DFT results

r2SCAN+rVV10 gives RP Ca5Sn4O13 (stress-free, space group Cmc21) (remark: not checked against measurements) a share of O in the valence band edge of 0.93, a share of O in the conduction band edge of 0.51, a share of Sn in the conduction band edge of 0.39 and a share of Ca in the conduction band edge of 0.11.

r2SCAN+rVV10 predicts that a (001) superlattice composed of the perovskites BaTiO3 and BaZrO3 (1/1 superlattice, fully relaxed, space group Amm2) (remark: not checked against measurements) has a share of O in the valence band edge of 0.99, a share of Ti in the conduction band edge of 0.68, a share of Zr in the conduction band edge of 0.23 and a share of O in the conduction band edge of 0.07.

r2SCAN+rVV10 predicts that Zn-doped rock-salt MgO (8 Zn replacing Mg in 16 formula units) (one SQS realization, zero-stress geometry, s.g. P1) (remark: not checked against measurements) has a share of O in the valence band edge of 0.67, a share of Zn in the valence band edge of 0.33, a share of Zn in the conduction band edge of 0.48, a share of O in the conduction band edge of 0.42 and a share of Mg in the conduction band edge of 0.10.

r2SCAN+rVV10 predicts that Be-doped rock-salt CaO (4 Be replacing Ca in 16 formula units) (one SQS realization, zero-stress geometry, s.g. P1) (remark: not checked against measurements) has a share of O in the valence band edge of 0.94, a share of Ca in the valence band edge of 0.06, a share of Ca in the conduction band edge of 0.63, a share of O in the conduction band edge of 0.27 and a share of Be in the conduction band edge of 0.10.

r2SCAN+rVV10 predicts that anatase TiO2 co-doped with 3 Sb and 1 Li on Ti sites per 16 formula units (most stable configuration found, fully relaxed cell, C2 symmetry) (remark: not checked against measurements) has a share of O in the valence band edge of 0.97, a share of Ti in the conduction band edge of 0.91 and a share of O in the conduction band edge of 0.08.

r2SCAN+rVV10 predicts that a (111) superlattice composed of the perovskites BaTiO3 and CaTiO3 (2 and 2 cation planes in turn, stress-free, space group R3) (remark: not checked against measurements) has a share of O in the valence band edge of 0.98, a share of Ti in the conduction band edge of 0.90 and a share of O in the conduction band edge of 0.08.

r2SCAN+rVV10 predicts that perovskite BaZrO3 with 1 Mg for Ba in 8 formula units (stress-free, space group Amm2) (remark: not checked against measurements) has a share of O in the valence band edge of 0.99, a share of Zr in the conduction band edge of 0.86, a share of O in the conduction band edge of 0.08 and a share of Ba in the conduction band edge of 0.06.

r2SCAN+rVV10 gives (Bi, Ta) co-doped rutile TiO2 with 1 Bi and 1 Ta on Ti sites in 16 formula units (most stable configuration found, fully relaxed cell, P1 symmetry) (remark: not checked against measurements; the rutile cell can't hold a distortion that may lower it) a share of O in the valence band edge of 0.57, a share of Bi in the valence band edge of 0.25, a share of Ti in the valence band edge of 0.18, a share of Ti in the conduction band edge of 0.88, a share of O in the conduction band edge of 0.06 and a share of Ta in the conduction band edge of 0.06.